| Formula | Space group | System | Theory | Remark | Result |
|---|---|---|---|---|---|
| wurtzite zinc oxide | P63mc | H_i-N_O, lowest-energy configuration for each charge state | HSE06 | not checked against measurements | CTL (+1/0) referenced to the valence band edge, cell volume changed hydrostatically by -1.5% 0.262 eV; CTL (+1/0) referenced to the valence band edge, cell volume changed hydrostatically by +1.5% 0.428 eV; (+1/0) charge transition level above the VBM at -2% biaxial strain in the (001) plane 0.162 eV; (+1/0) charge transition level above the VBM at +2% biaxial strain in the (001) plane 0.566 eV; Fermi level above EV at which the stable charge state changes between +1 and 0, for the lowest-energy defect orientation at -1% strain under uniaxial stress along [100] 0.295 eV; Fermi level above EV at which the stable charge state changes between +1 and 0, for the lowest-energy defect orientation at +1% strain under uniaxial stress along [100] 0.342 eV |
| CH3CHCH2/β-Mo2N(001) (mixed Mo/N termination) | - | - | optB88-vdW//rev-vdW-DF2 | the same calculation in rev-vdW-DF2 missed its lab check on binding energies | Gibbs adsorption energy within the harmonic approximation at 200 °C and 10 Pa -0.10 eV; Gibbs adsorption energy within the harmonic approximation at 300 °C and 10 Pa 0.19 eV; Gibbs adsorption energy within the harmonic approximation at 400 °C and 10 Pa 0.47 eV |
| a stack of pseudomorphic Ge on Si0.25Ge0.75(001) | - | interface 2 | HSE06 | not checked against measurements | conduction band offset (CBM of Si0.25Ge0.75 less that of Ge) -0.05 eV |
| the aqueous cleavage of the Ge-H bond of GeH(GeH3)2-H (a cluster model of germanium) by water (helped by H3PO4) | - | 3 further explicit waters, etchant at 1 mol/L, direct path with no adduct | ωB97M-V/SMD//B3LYP-D4 | this method missed its lab check; ωB97M-V's barriers for Ge and SiGe are far above those from measured etch rates | in vacuo electronic energy contribution to the free energy of activation at 25 °C 105.3 kJ/mol; continuum solvation contribution to ΔG‡ at 25 °C -4.1 kJ/mol; zero-point component ΔE_ZPE of the Gibbs activation energy at 25 °C -0.8 kJ/mol; thermal enthalpy component of the free energy barrier at 25 °C -0.2 kJ/mol; entropic component of the activation free energy (−TΔS, 25 °C) 57.5 kJ/mol |
| isolated neutral Mn–Ni atom pair | - | zero of energy at infinitely separated atoms, lowest electronic state obtained | scalar-relativistic MP2 | not checked against measurements; less sure, as one determinant describes the pair poorly; far from CCSD(T), as second order isn't enough | E_int at R = 1.4 Å 7.563 eV |
| gas-phase ion-pair formation e⁻ + CHCl=CHCl → CHClCH⁺ (rearranged) + Cl⁻ + e⁻ | - | parent molecule: (Z)-1,2-dichloroethylene | B2GP-PLYP-D3(BJ)//ωB97X-D3(BJ) | not checked against measurements | thermochemical reaction threshold ΔE(0 K) 8.40 eV |
| Pca2₁ ZrO2 with 6.25% Al on cation sites, compensated by vacancies on 1.56% of O sites | - | zero stress, single Zr30Al2O63 SQS, single domain, axis 1 ∥ long axis, axis 3 ∥ P (fluorite reference) | LDA | not checked against measurements | e31 -1.23 C/m²; e32 -2.29 C/m²; e15 -0.28 C/m²; e24 1.07 C/m² |
| the reactant complex of the gas-phase abstraction Al(C2H5)3 + CH3 → Al(CH3CH)(C2H5)2 + CH4 | - | doublet | PBE0-D3(BJ)//ωB97X-D3(BJ) | not checked against measurements | ΔH_298 with respect to the isolated reactants -31.2 kJ/mol |
| breithauptite (NiSb) | P63/mmc | - | RPBE + Boltzmann transport with electron-phonon scattering | the same calculation in r2SCAN missed its lab check | electron-phonon resistivity at 295 K along [100] 9.98 μΩ-cm; electrical resistivity due to phonon scattering at 295 K, current along c 12.9 μΩ-cm; electron-phonon resistivity ρe-ph at 295 K (inverse of the orientationally averaged conductivity) 10.8 μΩ-cm; phonon-limited electron mean free path at 295 K, calculated as ρλ divided by the phonon-limited resistivity 8.96 nm |
| the reaction SiH3Cl* → SiH2Cl* + H* on Si-terminated C54-TiSi2(111) precovered with 8.8 Si per nm² | - | 1.36 nm² cell | RPBE//rev-vdW-DF2 | - | activation barrier for the back reaction starting from separately adsorbed products 1.58 eV; transition-state energy relative to the gas-phase reactant 1.26 eV |
| SiHCl(ads) → SiH(ads) + Cl(ads) on hexagonal MoSi2(10-11) (Si termination) | - | - | RPBE//rev-vdW-DF2 | the saddle has no imaginary mode on a rigid slab; the surface itself rearranges | intrinsic activation energy of the surface step, from the adsorbed reactant 0.44 eV |
| oxygen interstitial defect in amorphous In-Ga-Zn oxide of metal composition In:Ga:Zn = 1:3:6 | - | at a site where it rests at charge 0 as a peroxide ion, with O bonded to Zn at 1.92 Å, Zn at 1.95 Å, Zn at 2.24 Å, and O bonded to Zn at 1.98 Å, Zn at 2.10 Å, Fermi level at the conduction band minimum, against ½O2 | r2SCAN | a learned potential made the glass; not checked against measurements, and a related check on crystals missed; one site in one model | E^f (q = 0) 1.05 eV |
| SiN(CH3)2* dissociation to N(CH3)2* + Si* at the Si-terminated TaSi2(10-12) surface | - | - | rev-vdW-DF2 | - | N-Si bond length in the transition state (breaking bond) 2.82 Å; magnitude of the imaginary vibrational wavenumber at the saddle point, slab kept rigid 55 cm-1; total net Bader charge of the adsorbed species in the TS geometry -0.79 e; zero-point energy correction to the forward activation energy -0.04 eV |
| NiSi | Pnma | dissolved Ga, rich limits set by the pure elements or spontaneous vacancies, ignoring other compounds | r2SCAN | this method missed its lab check; this route is in doubt | activation energy for Si-vacancy-mediated diffusion at equilibrium under Ni-rich conditions, referenced to the most stable site 2.23 eV; Si-rich equilibrium activation enthalpy of diffusion via V_Si, with its most stable site as the zero of energy 3.18 eV |
| step Si2H6* + Br* → SiH3SiH2* + HBr* on the Si-terminated (112) facet of the tetragonal phase of WSi2 | - | - | rev-vdW-DF2 | a lower path, on which other bonds change too, may exist | Si-H bond length in the transition state (breaking bond) 1.80 Å; transition-state H–Br distance for the bond being formed 1.86 Å; magnitude of the imaginary vibrational wavenumber at the saddle point, slab kept rigid 653 cm-1; total net Bader charge of the adsorbed species in the TS geometry -0.34 e; zero-point energy correction to the forward activation energy -0.09 eV |
| clean W(110) surface | - | tetrakis(dimethylamido)hafnium adsorbed on a full inhibitor layer of butylphosphonic acid (bound by BuPO3H2 → PC4H10O3* + ½ H2; 5.4 per nm²), less one molecule per cell,, 1.48 nm² supercell, gas pressure 10 Pa | transition-state theory on r²SCAN+rVV10 | not checked against measurements; the reference layer relaxed to a lower form; with estimated vibrations | base-10 logarithm of the equilibrium fractional coverage of the intact adsorbate at 250 °C, without reactions -9.1 |
| biaxially strained H-passivated Si(001)-2×1 (ε = −1.5%) | - | neutral Sn atom on Si's site, slab area 2.29 nm² per cell | r²SCAN+rVV10 | - | change in the cell's outward dipole (with Sn in the top atomic layer, from the slab with Sn in the ninth atomic layer) 0.01 e Å; change in the cell's outward dipole (with Sn in the second atomic layer, from the slab with Sn in the ninth atomic layer) 0.02 e Å; change in the cell's outward dipole (with Sn in the third atomic layer (between the dimer rows), from the slab with Sn in the ninth atomic layer) 0.02 e Å; change in the cell's outward dipole (with Sn in the third atomic layer (under a dimer row), from the slab with Sn in the ninth atomic layer) -0.02 e Å; change in the cell's outward dipole (with Sn in the fourth atomic layer (between the dimer rows), from the slab with Sn in the ninth atomic layer) 0.01 e Å; change in the cell's outward dipole (with Sn in the fourth atomic layer (under a dimer row), from the slab with Sn in the ninth atomic layer) -0.01 e Å |
| freestanding (101)-oriented tetragonal ZrO2 (P42/nmc) thin film with a thickness of 5 cation layers | - | indices for (a, b, c) = (3.6, 3.6, 5.2) Å, substitutional NH on O sites, 4 per 45 Å² on each side | r²SCAN+rVV10 | not checked against measurements | surface relaxation of the metal-layer spacing d_1,2 compared with the bulk crystal (first layer outermost, mean of both surfaces) -2.6 %; surface relaxation of the metal-layer spacing d_2,3 compared with the bulk crystal (first layer outermost, mean of both surfaces) -0.2 % |
| amorphous phase of InGaZnO4 (270 K/ps quench) | - | Zn atom (bonded to 4 O; 3.02 Å from the defect) at interstitial H (charge -1; as a hydroxyl; nearest metals Ga at 2.3 Å, Ga at 2.6 Å, In at 2.9 Å, Ga at 2.9 Å and Zn at 3.0 Å) | HSE06 on r²SCAN geometries | such values missed their lab check; a learned potential made the glass; metals trap two of the electrons, and in HSE06 such forms are almost never as stable as charge +1; includes a lasting rearrangement of the glass | C_Q(⁶⁷Zn) -22.5 MHz |
| bare alpha-Al2O3 (0001) | - | C atom (in C9H24HfN3; bonded to 3 H and C; 3.2 Å above the adsorbate-free surface's top heavy atom; one of 2 alike) of the adsorbed product of the step Hf(NEtMe)4 → Hf(NEtMe)3* + NEtMe*, at a coverage of 0.73/nm² | PBEsol ΔSCF on r²SCAN+rVV10 geometries | not checked against measurements; the product may have lower forms | C 1s core-level shift (CLS) relative to the C atom with 3 H and one C as nearest neighbors in the free Hf(NEtMe)4 molecule -0.39 eV |
| amorphous In-Zn oxide (In:Zn = 1:2) | - | O atom (bonded to 3 In and 1 Zn; 3.58 Å from the defect) at interstitial H (charge -1; as a hydroxyl; nearest metals Zn at 2.3 Å, Zn at 2.6 Å, Zn at 2.6 Å, Zn at 2.6 Å and Zn at 2.7 Å) | r2SCAN | not checked against measurements; a learned potential made the glass; it may ionize in a larger cell; metals trap two of the electrons, and in HSE06 such forms are almost never as stable as charge +1; without the cell's charged background, about 0.2 eV higher per unit of positive charge; with the core hole its sign may differ | O 1s binding energy shift in the initial-state approximation, relative to the O mean in the pristine film 0.37 eV; initial-state contribution to the O 1s binding energy shift, referenced to the same atom with no defect present 0.26 eV |
| 2H-WS2 | P63/mmc | Cr on W's site, with the pure elements as reservoirs | HSE06 | a hybrid suits this metal reservoir poorly; not checked against measurements | E_form (EF at midgap) 1.55 eV; stable charge state q at midgap EF 0.00 e; formation energy in the 0 charge state with the Fermi level at the valence band maximum 1.55 eV; formation energy in the -1 charge state with the Fermi level at the valence band maximum 2.45 eV |
| cubic Laves phase Al2La | Fd-3m | r2SCAN structure | r²SCAN + Boltzmann transport with a constant mean free path | this method missed its lab check | ordinary RH (295 K, B → 0) 3.92 ×10⁻¹⁰ m³/C |
| gas-phase reaction Ir(EtCp)(CO)2 + H2 → IrH(CO)2 + EtCpH | - | - | PBE0-D3(BJ) | not checked against measurements; the saddle lies below the separated products; oxidative addition wasn't searched | ΔH‡ (298 K), one step, relative to separated reactants 143.3 kJ/mol; S(TS) − ΣS(separated reactants) at 298 K and 1 bar, one step -120 J/(mol K) |